{"compound": "unsupported 6-cation-layer (011) slab cleaved from ferroelectric o-ZrO2 (Pca21)", "system": "polar c axis, 38 Å² surface cell with 3 H2O adsorbed per face and 1 H⁺ moved from the P+ face to the P− face", "method": "r2SCAN on r2SCAN+rVV10 geometries", "remark": "not checked against measurements; some molecules are loosely bound and turn easily; sensitive to the arrangement of H", "vacuum level at the polarization's positive face minus that at its negative face [eV]": -0.77}
{"compound": "unsupported 6-cation-layer (001) slab cleaved from ferroelectric o-Hf0.5Zr0.5O2 (Pca21)", "system": "c is the polar axis, cation planes alternate between Hf and Zr, per 1×2 cell of 53 Å²: 1 × F⁻ addition on the positive surface, 1 × O-to-F exchange on the negative surface", "method": "HSE06 on r2SCAN+rVV10 geometries", "remark": "not checked against measurements", "vacuum level at the polarization's positive face minus that at its negative face [eV]": 0.45}